Simulation summary

Within r²SCAN shifted to the HSE06 gap+SOC, Ag2PbGeS4 in Ama2 is found to have a calculated absorption onset relative to the band gap of 0.11 eV, an energy at which direct absorption first reaches 10 per micrometre of 2.71 eV, a coefficient of direct absorption for 589 nm light of 2.4 per μm and a maximum theoretical PV efficiency for a 0.5-micrometer-thick absorber (direct absorption only) of 21.7 %.
LaCrRuO6 in P-1 was studied in r²SCAN+U shifted to the HSE06 gap, where its calculated absorption onset relative to the band gap equals 0.00 eV, its energy at which direct absorption first reaches 10 per micrometre equals 2.27 eV, its coefficient of direct absorption for 589 nm light equals 0.00 per μm and its maximum theoretical PV efficiency for a 0.5-micrometer-thick absorber (direct absorption only) equals 18.4 %.
ZrNAt in Pmmn was studied in r²SCAN+rVV10 shifted to the HSE06 gap, where its calculated absorption onset relative to the band gap equals 0.51 eV, its energy at which direct absorption first reaches 10 per micrometre equals 3.13 eV, its coefficient of direct absorption for 589 nm light equals 1.0 per μm and its maximum theoretical PV efficiency for a 0.5-micrometer-thick absorber (direct absorption only) equals 18.1 %.
K2MgPu2Se6 in C2/m was studied in r²SCAN+rVV10 shifted to the HSE06 gap, where its calculated absorption onset relative to the band gap equals 0.18 eV, its energy at which direct absorption first reaches 10 per micrometre equals 1.60 eV, its coefficient of direct absorption for 589 nm light equals 9.5 per μm and its maximum theoretical PV efficiency for a 0.5-micrometer-thick absorber (direct absorption only) equals 28.0 %.
K2Fe(TeO4)2·2H2O in P-1 was studied in r²SCAN+U shifted to the HSE06 gap, where its calculated absorption onset relative to the band gap equals 0.62 eV, its energy at which direct absorption first reaches 10 per micrometre equals 4.13 eV, its coefficient of direct absorption for 589 nm light equals 0.65 per μm and its maximum theoretical PV efficiency for a 0.5-micrometer-thick absorber (direct absorption only) equals 13.5 %.
Within r²SCAN+rVV10 shifted to the HSE06 gap, SrYAgTe3 in Cmcm, No. 63 is found to have a calculated absorption onset relative to the band gap of 0.33 eV, an energy at which direct absorption first reaches 10 per micrometre of 2.80 eV, a coefficient of direct absorption for 589 nm light of 1.9 per μm and a maximum theoretical PV efficiency for a 0.5-micrometer-thick absorber (direct absorption only) of 19.2 %.
Ag2CuCoO4 in P2/m, No. 10 was studied in r²SCAN+U shifted to the HSE06 gap, where its calculated absorption onset relative to the band gap equals 0.95 eV, its energy at which direct absorption first reaches 10 per micrometre equals 2.43 eV, its coefficient of direct absorption for 589 nm light equals 0.49 per μm and its maximum theoretical PV efficiency for a 0.5-micrometer-thick absorber (direct absorption only) equals 11.4 %.
β-FeMoO4 was studied in r²SCAN+U shifted to the HSE06 gap, where its calculated absorption onset relative to the band gap equals 0.28 eV, its energy at which direct absorption first reaches 10 per micrometre equals 3.19 eV, its coefficient of direct absorption for 589 nm light equals 0.00 per μm and its maximum theoretical PV efficiency for a 0.5-micrometer-thick absorber (direct absorption only) equals 10.7 %.
Within r²SCAN shifted to the HSE06 gap, AgInS2 in R-3m, No. 166 is found to have a calculated absorption onset relative to the band gap of 0.05 eV, an energy at which direct absorption first reaches 10 per micrometre of 3.26 eV, a coefficient of direct absorption for 589 nm light of 1.8 per μm and a maximum theoretical PV efficiency for a 0.5-micrometer-thick absorber (direct absorption only) of 24.8 %.
Within r²SCAN shifted to the HSE06 gap, ScAm2TaO7 in Imma, No. 74 is found to have a calculated absorption onset relative to the band gap of 0.26 eV, an energy at which direct absorption first reaches 10 per micrometre of 3.06 eV, a coefficient of direct absorption for 589 nm light of 0.00 per μm and a maximum theoretical PV efficiency for a 0.5-micrometer-thick absorber (direct absorption only) of 7.5 %.
Within r²SCAN shifted to the HSE06 gap, Ca2GaIrO6 in C2/m is found to have a calculated absorption onset relative to the band gap of 0.12 eV, an energy at which direct absorption first reaches 10 per micrometre of 1.52 eV, a coefficient of direct absorption for 589 nm light of 22 per μm and a maximum theoretical PV efficiency for a 0.5-micrometer-thick absorber (direct absorption only) of 27.7 %.
AuPuO5 in P-1 was studied in r²SCAN shifted to the HSE06 gap, where its calculated absorption onset relative to the band gap equals 0.71 eV, its energy at which direct absorption first reaches 10 per micrometre equals 2.23 eV, its coefficient of direct absorption for 589 nm light equals 1.6 per μm and its maximum theoretical PV efficiency for a 0.5-micrometer-thick absorber (direct absorption only) equals 15.6 %.
Within r²SCAN shifted to the HSE06 gap, LaMnN3 in Cmcm, No. 63 is found to have a calculated absorption onset relative to the band gap of 0.23 eV, an energy at which direct absorption first reaches 10 per micrometre of 0.95 eV and a maximum theoretical PV efficiency for a 0.5-micrometer-thick absorber (direct absorption only) of 13.4 %.
Within r²SCAN+U shifted to the HSE06 gap, KYbFeO3 in Cmcm is found to have a calculated absorption onset relative to the band gap of 0.00 eV, an energy at which direct absorption first reaches 10 per micrometre of 2.54 eV, a coefficient of direct absorption for 589 nm light of 0.00 per μm and a maximum theoretical PV efficiency for a 0.5-micrometer-thick absorber (direct absorption only) of 13.7 %.
Within r²SCAN+rVV10 shifted to the HSE06 gap, Ba4TiAs4 in P4_2/nmc, No. 137 is found to have a calculated absorption onset relative to the band gap of 0.12 eV, an energy at which direct absorption first reaches 10 per micrometre of 1.77 eV, a coefficient of direct absorption for 589 nm light of 19 per μm and a maximum theoretical PV efficiency for a 0.5-micrometer-thick absorber (direct absorption only) of 29.2 %.
FrCl4F in C2/m, No. 12 was studied in r²SCAN+rVV10 shifted to the HSE06 gap, where its calculated absorption onset relative to the band gap equals 0.04 eV, its energy at which direct absorption first reaches 10 per micrometre equals 3.94 eV, its coefficient of direct absorption for 589 nm light equals 0.00 per μm and its maximum theoretical PV efficiency for a 0.5-micrometer-thick absorber (direct absorption only) equals 0.1 %.